First-principles data

harmonic transition-state theory on rev-vdW-DF2 run on reaction HI* → H* + I* on Rh(111) precovered with 1.3 hfac per nm², 1.57 nm² cell, hfac: hexafluoroacetylacetonate (remark: this method missed its lab check on clean surfaces' barriers; any barrier to entering the layer is left out; the saddle is mainly another motion than the bond's breaking) finished: log10 of the reaction probability per collision from the gas (300 °C, if the layer doesn't block it) = 0.0
r2SCAN with semicore states run on amorphous indium gallium zinc oxide with an atomic ratio of In:Ga:Zn = 3:2:1, O atom (bonded to 2 In and 2 Zn at 1.91 to 2.28 Å), quenched structure 5, no defects (remark: such values missed their lab check; a learned potential made the glass) finished: quadrupole coupling C_Q of ¹⁷O = 2.94 MHz
r2SCAN run on Ni3Si (Pm-3m), interstitial I, another low site, I takes a site of Si and pushes that atom out, I next to 12 Ni, host Si/Ni displaced off the lattice sites, 0.02 Å from the nearest ideal Si site finished: vibrational energy ħω of I in the fixed host (lowest of three modes) = 19 meV, vibrational energy ħω of I in the fixed host (middle of three modes) = 20 meV, vibrational energy ħω of I in the fixed host (highest of three modes) = 22 meV
HSE06 run on bixbyite In2O3 (Ia-3), vacancy of In next to interstitial F, on the In site with 6 O neighbours at a mean 2.19 Å, net spin 1 μB at charge -1 and 0 μB at charge -2 (remark: one charge is never the lowest (negative U); the same atoms are lower as another defect; it has rearranged away from the named sites) finished: transition level above valence band (-1/-2) = 1.52 eV, transition level below conduction band (-1/-2) = 1.08 eV
HSE06 on r2SCAN geometries run on amorphous indium gallium oxide with an atomic In:Ga ratio of 1:2, O atom (bonded to 3 In and 1 Ga; 2.60 Å from the defect) at an O vacancy holding one H (charge -1; as H on metal; the missing O was bonded to 1 In and 2 Ga; nearest metals Ga at 1.8 Å, In at 2.1 Å, Ga at 2.4 Å, In at 3.0 Å and Ga at 3.6 Å) (remark: such values missed their lab check; a learned potential made the glass; it may ionize in a larger cell; metals trap two of the electrons, and in HSE06 such forms are almost never as stable as charge +1) finished: quadrupole coupling C_Q of ¹⁷O = 2.96 MHz
PBEsol run on rutile TiO2 with 2 Ga for Ti and 1 W for Ti in 16 formula units, lowest arrangement found, stress-free, space group Fmm2, the ideal rutile cell's axes a ≤ b (remark: the same calculation in r2SCAN+rVV10 missed its lab check; the cell is polar, so this may be a frozen ferroelectric's response; undoped rutile TiO2 comes out much too soft) finished: soft-mode frequency along a = 30 cm-1, soft-mode frequency along b = 30 cm-1, soft-mode frequency along c = 51 cm-1, soft-mode share of the ionic permittivity along a = 0.64, soft-mode share of the ionic permittivity along b = 0.64, soft-mode share of the ionic permittivity along c = 0.59
CCSD(T)//ωB97X-D3(BJ) run on gas-phase dissociative ionization e⁻ + ZnMePh → ZnMe⁺ + Ph + 2 e⁻ (remark: not checked against measurements) finished: thermochemical threshold energy at 0 K = 11.00 eV
HSE06 ΔSCF on r2SCAN+rVV10 geometries run on monoclinic HfO2(-111) fluorinated to 18.3 F atoms/nm², S atom (bonded to H and C, and to Hf of the surface) of intact adsorbed BuSH, θ = 0.76 nm⁻² (remark: its lab check passed, but had no case like this; the surface is metastable, as it has a lower form; a bond of the surface opens) finished: core-level S 2p3/2 binding energy (from the vacuum level of the adsorbate-free surface, calibrated to one measured line) = 169.80 eV
HSE06-D3//r2SCAN+rVV10 run on Ti(NMe2)4 adsorbed on fluorinated rutile TiO2(110), with 5.2 terminal F and 5.2 bridging F per nm², coverage 0.87 per nm², intact (remark: not checked against measurements; its spin isn't that in which it was relaxed; the gap nearly closes, so it's sensitive to the cell and method; depends on the slab's thickness; the surface is metastable, as it has a lower form; at best metastable, as a reacted form is lower in r2SCAN+rVV10) finished: adsorption energy (negative if bound) = -1.42 eV
r2SCAN run on monoclinic zirconia, Zr-site Pt (Pt_{Zr}), total magnetic moment 1 μB for q = +1 and 0 μB for q = 0 (remark: the host also self-traps holes; from an extrapolated curve; such barriers missed their lab check, and real ones can be far lower) finished: classical capture barrier from the configuration-coordinate curves (hole capture at charge 0) = 0.03 eV, Marcus capture barrier (hole capture at charge 0) = 0.03 eV
RPBE//rev-vdW-DF2 run on adsorbed atomic H on Al/Co-terminated, (110)-oriented CoAl predosed with Co to a coverage of 17.6 × 10¹⁴ adatoms/cm², slab area 0.91 × 10⁻¹⁴ cm² per cell (remark: the same calculation in rev-vdW-DF2 missed its lab check on clean surfaces; may include the slab's own magnetism) finished: formation energy (against H2(g)) = -0.49 eV, change in adsorption energy from the clean surface (positive if weaker) = 0.11 eV
PBEsol run on In diffusion along the Σ3 (111)[1-10] symmetric tilt grain boundary in fcc Cu (remark: the same calculation in r2SCAN missed its lab check) finished: migration barrier of the pair of substitutional In and a vacancy on Cu sites (along [1-10]) = 0.82 eV, migration barrier of the pair of substitutional In and a vacancy on Cu sites (along [11-2]) = 0.82 eV
r2SCAN run on amorphous indium gallium zinc oxide with an atomic ratio of In:Ga:Zn = 1:2:1, O atom (bonded to 3 Ga; 2.69 Å from the defect) at an O vacancy holding one H (charge -1; as H on metal; the missing O was bonded to 2 Ga and 1 Zn; nearest metals Ga at 1.4 Å, Ga at 2.1 Å, Zn at 2.6 Å, Ga at 2.9 Å and Ga at 3.1 Å) (remark: not checked against measurements; a learned potential made the glass; it may ionize in a larger cell; metals trap two of the electrons, and in HSE06 such forms are almost never as stable as charge +1; without the cell's charged background, about 0.2 eV higher per unit of positive charge; with the core hole its sign may differ) finished: initial-state O 1s binding-energy shift (relative to its element's mean in the defect-free film) = 0.26 eV, initial-state O 1s binding-energy shift (relative to the same atom without the defect) = -0.01 eV
optB88-vdW//rev-vdW-DF2 run on reaction CoCp(CO)2* + H* → Co(CO)2* + CpH* on Si-terminated CoSi2(111) precovered with 8.1 H per nm², slab area 1.49 × 10⁻¹⁴ cm² per cell (remark: the same calculation in rev-vdW-DF2 missed its lab check on clean surfaces' barriers; the layer has a lower arrangement that the search missed; the saddle has no imaginary mode on a rigid slab; a lower path, on which other bonds change too, may exist; the barrier may be too low, as DFT didn't follow the whole path; a lower path may have been missed; DFT didn't follow the whole path) finished: activation barrier from the separately adsorbed reactants = 2.14 eV
RPBE//rev-vdW-DF2 run on reaction Ta(N(CH3)2)2* → Ta(N(CH3)2)* + N(CH3)2* on Al-terminated Al3Ta(110) precovered with 17.2 Al per nm², slab area 1.4 × 10⁻¹⁴ cm² per cell (remark: the surface itself rearranges; an adsorbed state may be short-lived; a lower path, on which other bonds change too, may exist) finished: reverse activation barrier from the separately adsorbed products = 1.00 eV
HSE06 run on rutile tin dioxide, Sn-site Ni (Ni_{Sn}), charge -2, spin 1, about D2h symmetry, nucleus: Sn with 6 O at 1.99 to 2.09 Å, 3.67 Å from the atom with the most spin, mean of 4 alike (remark: the isotropic part lacks core polarization) finished: principal ¹¹⁹Sn hyperfine value (smallest in size) = -20.7 MHz, principal ¹¹⁹Sn hyperfine value (middle in size) = -21.7 MHz, principal ¹¹⁹Sn hyperfine value (largest in size) = -25.4 MHz